First-principles data

Crystal, Space group, Theory, N_V (300 K) [cm^-3], Energy offset ΔE to the next same-spin valence band [eV], Absolute VBM↑–VBM↓ separation [eV]
PuSc3Li4S8, "R-3m, No. 166", r2SCAN, 1.4e+20, 0.00, 1.43
Al3EuSrO7, "Cmm2, No. 35", r2SCAN, 7.5e+20, 0.00, 0.30
Cs2LaPuSe4, P2/m, r2SCAN+rVV10, 5.6e+19, 0.03, 1.15
FeBr2·4H2O, "P21/c, No. 14", r2SCAN+U+rVV10, 4.5e+20, 0.00, 0.81